Computed values

| Formula | Space group | Method | Unscreened plasma energy of free electrons [eV] | Sunlight absorbed by an opaque piece [%] | Daylight through a 10 nm film [%] | Mean interband ε2 from 800 to 2500 nm |
|---|---|---|---|---|---|---|
| YNi7O12 | Im-3 | r2SCAN+U | 2.63 | 63 | 59 | 12 |